Computed values

| compound | space group | method | result |
|---|---|---|---|
| Ba2GaSnS5 | No. 36 | r²SCAN+rVV10 | N(EF) including spin-orbit coupling 0.32 per eV per atom |
| ThRhSi3 | No. 107 | r2SCAN meta-GGA | N(EF) including spin-orbit coupling 0.31 per eV per atom |
| Ce4PaO10 | I4/mmm | r2SCAN meta-GGA | N(EF) including spin-orbit coupling 0.80 per eV per atom |
| Sr3Pd6Sb5 | Pmmn | r2SCAN meta-GGA | N(EF) including spin-orbit coupling 0.41 per eV per atom |
| AgAu5 | No. 123 | r2SCAN meta-GGA | N(EF) including spin-orbit coupling 0.28 per eV per atom |
| Hf2Cr4Ge3C3 | No. 15 | r2SCAN meta-GGA | N(EF) including spin-orbit coupling 0.46 per eV per atom |
| MnSb4 | No. 12 | r²SCAN+rVV10 | N(EF) including spin-orbit coupling 0.40 per eV per atom |
| Mg2RhTe | Cmcm | r2SCAN meta-GGA | N(EF) including spin-orbit coupling 0.26 per eV per atom |
| Pt6Cu5Si | No. 71 | r2SCAN meta-GGA | N(EF) including spin-orbit coupling 0.35 per eV per atom; cohesive energy with SOC 4.89 eV/atom |
| Mg3Pt5 | No. 65 | r2SCAN meta-GGA | N(EF) including spin-orbit coupling 0.50 per eV per atom; cohesive energy with SOC 4.59 eV/atom |
| HfAgB | No. 164 | r2SCAN meta-GGA | N(EF) including spin-orbit coupling 0.35 per eV per atom |
| La2Pt | C2/m | r2SCAN meta-GGA | N(EF) including spin-orbit coupling 0.86 per eV per atom; cohesive energy with SOC 5.14 eV/atom |